First-principles data

Compound, System, Theory, Remark, Binding energy (positive if bound) relative to interstitial H 7.3 Å into the bixbyite In2O3 (Fermi level at the VBM of bixbyite In2O3) [eV], Binding energy (positive if bound) relative to interstitial H 7.3 Å into the bixbyite In2O3 (Fermi level at mid-gap of bixbyite In2O3) [eV], Binding energy (positive if bound) relative to interstitial H 7.3 Å into the bixbyite In2O3 (Fermi level at the CBM of bixbyite In2O3) [eV]
substitutional germanium on the indium site with additional hydrogen in the vicinity of the amorphous Al2O3/bixbyite In2O3(001) interface, 3.7 Å into the bixbyite In2O3 from interface 1, DFT (r2SCAN), one site in one model; not checked against measurements, -0.36, -0.36, -0.36